With r²SCAN+rVV10, we obtain for Ag2HgGeTeS3 (Cm) an average phonon frequency of 155 cm⁻¹, a Debye temp. (from avg. phonon frequency) of 297 K, a width of the largest phonon bandgap of 55 cm⁻¹, a vibrational zero-point energy of 28.8 meV per atom and a specific isochoric heat capacity cv at T = 298 K of 0.262 J/(g K).

Calculations on valence-band holes in SnMg2SiAs4 (No. 82) with r²SCAN + spin-orbit coupling yield a maximum PF/τ at 300 K of 12 ×10¹⁰ W/(m K² s), a maximum PF/τ at 600 K of 38 ×10¹⁰ W/(m K² s) and a maximum PF/τ at 900 K of 59 ×10¹⁰ W/(m K² s).

With DFT (r2SCAN), we obtain for AlGaMgO4 (No. 91) a shortest Ga–O distance of 1.86 Å, a shortest Al–O distance of 1.89 Å and a shortest Mg–O distance of 2.03 Å.

With r²SCAN+rVV10, we obtain for SnAu2BaS4 (No. 20) an upper limit of the phonon spectrum of 355 cm⁻¹, a maximum ωLO(Γ) of 353 cm⁻¹, an average phonon frequency of 170 cm⁻¹, a Debye temp. (from avg. phonon frequency) of 326 K, a width of the largest phonon bandgap of 82 cm⁻¹ and a vibrational zero-point energy of 31.6 meV per atom.